gaseous HfCl4(AsH3), name: (arsine)tetrachlorohafnium by G0W0@ωB97X-D3(BJ)//ωB97X-D3(BJ) (remark: not checked against measurements) → negative of the energy of occupied level 1 relative to vacuum, counted from the highest, degenerate levels grouped 10.7 eV, negative of the energy of occupied level 2 relative to vacuum, counted from the highest, degenerate levels grouped 11.5 eV, negative of the energy of occupied level 3 relative to vacuum, counted from the highest, degenerate levels grouped 11.8 eV, negative of the energy of occupied level 4 relative to vacuum, counted from the highest, degenerate levels grouped 12.4 eV, negative of the energy of occupied level 5 relative to vacuum, counted from the highest, degenerate levels grouped 12.7 eV, negative of the energy of occupied level 6 relative to vacuum, counted from the highest, degenerate levels grouped 13.1 eV
reaction SiH3SiH2* → SiH3* + SiH2* on Si-terminated IrSi(011) (axes b < a < c) precovered with 10.2 F per nm², supercell area of 1.57 nm² by optB88-vdW//rev-vdW-DF2 (remark: the same calculation in rev-vdW-DF2 missed its lab check on clean surfaces' barriers; the surface itself rearranges; the layer rearranges into a lower form than its reference; an adsorbed state may be short-lived; the layer has a lower arrangement that the search missed; counts from the reactant's rearranged layer; the top may be too high, as its layer is in a higher form than the reactant's; the search may have missed a lower arrangement of the layer; may include a further rebuilding of the surface; the barrier may be far too high, as the top wasn't joined to the reactant; no saddle, as the path falls straight to the products) → activation energy along the proposed path, from the adsorbed reactant 1.55 eV